Computed values

According to r2SCAN, monoclinic Ti$_{2}$Pd$_{3}$Sb (C2/m) has a states at Fermi level with spin-orbit coupling of 0.76 per eV per atom.